Task: estimate the binary-encounter-Bethe (BEB) theory on G0W0 levels//ωB97X-D3(BJ) result for gaseous LaMe2(OH) (name: hydroxodimethyllanthanum) (remark: not checked against measurements).
Answer: σ_max (total electron-impact ionization) 16.2 Å² and electron ionization (EI) cross-section peak energy 68 eV

Q: What does binary-encounter-Bethe (BEB) theory on Hartree-Fock orbitals with an ωB97M-V threshold give for gaseous SiCl(OSiH3) (name: chloro(siloxo)silicon) (remark: this method missed its lab check)?
A: The σ_max (total electron-impact ionization) is 11.2 Å².

Task: estimate the binary-encounter-Bethe (BEB) theory on G0W0 levels//ωB97X-D3(BJ) result for gaseous Y(NHMe)3 (name: tris(methylamido)yttrium) (remark: not checked against measurements).
Answer: σ_max (total electron-impact ionization) 23.4 Å² and electron ionization (EI) cross-section peak energy 72 eV

Task: estimate the binary-encounter-Bethe (BEB) theory on G0W0 levels//ωB97X-D3(BJ) result for gaseous triazole (name: 1,2,4-triazole) (remark: this method missed its lab check).
Answer: σ_max (total electron-impact ionization) 9.95 Å²

Q: What does binary-encounter-Bethe (BEB) theory on G0W0 levels//ωB97X-D3(BJ) give for gaseous SnMeI2 (name: diiodo(methyl)tin) (remark: this method missed its lab check)?
A: The σ_max (total electron-impact ionization) is 19.0 Å².

Task: estimate the binary-encounter-Bethe (BEB) theory on G0W0 levels//ωB97X-D3(BJ) result for gaseous GeH(vinyl) (name: hydrido(vinyl)germanium) (remark: this method missed its lab check).
Answer: σ_max (total electron-impact ionization) 9.80 Å²

Q: What does binary-encounter-Bethe (BEB) theory on G0W0 levels//ωB97X-D3(BJ) give for gaseous AlMe(OAc) (name: (acetato)(methyl)aluminium) (remark: this method missed its lab check)?
A: The σ_max (total electron-impact ionization) is 13.9 Å².

Task: estimate the binary-encounter-Bethe (BEB) theory on Hartree-Fock orbitals with an ωB97M-V threshold result for gaseous Sn(NHMe)4 (name: tetrakis(methylamido)tin) (remark: this method missed its lab check).
Answer: σ_max (total electron-impact ionization) 24.6 Å²

Q: What does binary-encounter-Bethe (BEB) theory on G0W0 levels//ωB97X-D3(BJ) give for gaseous Fe(C6H6) (name: (benzene)iron) (remark: not checked against measurements; spin-contaminated)?
A: The σ_max (total electron-impact ionization) is 20.4 Å² and the electron ionization (EI) cross-section peak energy is 78 eV.

Q: What does binary-encounter-Bethe (BEB) theory on Hartree-Fock orbitals with an ωB97M-V threshold give for gaseous SiF3(OtBu) (name: (tert-butoxy)trifluorosilane) (remark: this method missed its lab check)?
A: The σ_max (total electron-impact ionization) is 15.5 Å².

Q: What does binary-encounter-Bethe (BEB) theory on G0W0 levels//ωB97X-D3(BJ) give for gaseous SiCl3(NEtMe) (name: trichloro(ethylmethylamino)silane) (remark: this method missed its lab check)?
A: The σ_max (total electron-impact ionization) is 23.7 Å².

Task: estimate the binary-encounter-Bethe (BEB) theory on Hartree-Fock orbitals with an ωB97M-V threshold result for gaseous PtCl2(tmeda) (name: dichloro(tetramethylethylenediamine)platinum) (remark: not checked against measurements).
Answer: σ_max (total electron-impact ionization) 32.3 Å² and electron ionization (EI) cross-section peak energy 76 eV

Q: What does binary-encounter-Bethe (BEB) theory on G0W0 levels//ωB97X-D3(BJ) give for gaseous BH(AsH3) (name: (arsine)hydridoboron) (remark: this method missed its lab check; a ground state's spin is unsure; a species has a lower, rearranged form)?
A: The σ_max (total electron-impact ionization) is 8.57 Å².

Task: estimate the binary-encounter-Bethe (BEB) theory on G0W0 levels//ωB97X-D3(BJ) result for gaseous SiF(NH3) (name: amminefluorosilicon) (remark: this method missed its lab check).
Answer: σ_max (total electron-impact ionization) 8.45 Å²

Task: estimate the binary-encounter-Bethe (BEB) theory on G0W0 levels//ωB97X-D3(BJ) result for gaseous IrCp(CO) (name: carbonyl(cyclopentadienyl)iridium) (remark: not checked against measurements; a ground state's spin is unsure).
Answer: σ_max (total electron-impact ionization) 22.3 Å² and electron ionization (EI) cross-section peak energy 73 eV

Task: estimate the binary-encounter-Bethe (BEB) theory on G0W0 levels//ωB97X-D3(BJ) result for gaseous Y(NH2)(NMe2)2 (name: amidobis(dimethylamido)yttrium) (remark: not checked against measurements).
Answer: σ_max (total electron-impact ionization) 26.2 Å² and electron ionization (EI) cross-section peak energy 72 eV

Task: estimate the binary-encounter-Bethe (BEB) theory on Hartree-Fock orbitals with an ωB97M-V threshold result for gaseous BF3(thf) (name: trifluoro(tetrahydrofuran)boron) (remark: this method missed its lab check).
Answer: σ_max (total electron-impact ionization) 14.3 Å²

Q: What does binary-encounter-Bethe (BEB) theory on G0W0 levels//ωB97X-D3(BJ) give for gaseous Si3Cl8 (name: octachlorotrisilane) (remark: this method missed its lab check)?
A: The σ_max (total electron-impact ionization) is 34.7 Å².

Q: What does binary-encounter-Bethe (BEB) theory on Hartree-Fock orbitals with an ωB97M-V threshold give for gaseous Ga(NMe3) (name: (trimethylamine)gallium) (remark: this method missed its lab check)?
A: The σ_max (total electron-impact ionization) is 14.9 Å².

Task: estimate the binary-encounter-Bethe (BEB) theory on G0W0 levels//ωB97X-D3(BJ) result for gaseous SeO2F2 (name: difluorodioxoselenium) (remark: this method missed its lab check).
Answer: σ_max (total electron-impact ionization) 7.87 Å²

Task: estimate the binary-encounter-Bethe (BEB) theory on G0W0 levels//ωB97X-D3(BJ) result for gaseous InF(OH)2 (name: fluorodihydroxoindium) (remark: this method missed its lab check).
Answer: σ_max (total electron-impact ionization) 9.28 Å²

Q: What does binary-encounter-Bethe (BEB) theory on Hartree-Fock orbitals with an ωB97M-V threshold give for gaseous V(iPr)Cl3 (name: trichloro(isopropyl)vanadium) (remark: not checked against measurements; its ionization threshold is unsure)?
A: The σ_max (total electron-impact ionization) is 19.3 Å² and the electron ionization (EI) cross-section peak energy is 76 eV.

Q: What does binary-encounter-Bethe (BEB) theory on Hartree-Fock orbitals with an ωB97M-V threshold give for gaseous Pt(CO)3(NMe3) (name: tricarbonyl(trimethylamine)platinum) (remark: not checked against measurements)?
A: The σ_max (total electron-impact ionization) is 23.7 Å² and the electron ionization (EI) cross-section peak energy is 85 eV.

Task: estimate the binary-encounter-Bethe (BEB) theory on G0W0 levels//ωB97X-D3(BJ) result for gaseous AuH (name: gold monohydride) (remark: not checked against measurements).
Answer: σ_max (total electron-impact ionization) 7.24 Å² and electron ionization (EI) cross-section peak energy 74 eV